Sr₃Ta₂TiO₉ (P3̄m1, no. 164), -0.8% uniaxial deformation along [112̄0]
functional: PBEsol+D3(BJ)-ATM
mean atomic volume: 12 Å³ per atom

MnCoIn (I4mm, no. 107)
functional: r2SCAN
mean atomic volume: 15 Å³ per atom